Computed values

- La3 O8 Pu1 [Cmcm, No. 63]: DFT-r2SCAN magnitude of the Pu spin magnetic moment with spin-orbit coupling 1.05 Bohr magnetons
- CsRb2YF6 [C2/m]: DFT-r2SCAN volume per atom 22.4 Å³/atom